Calculated properties

When an O vacancy near the interface of amorphous Al2O3 on ZnO(11-20) (1.7 Å into the amorphous Al2O3 from interface 1, at a site bonded to 3 Al) is calculated with r2SCAN (remark: one site in one model; one charge is only metastable; the same calculation in HSE06 missed its lab check), the transition level above valence band of ZnO (+1/0) is 1.89 eV.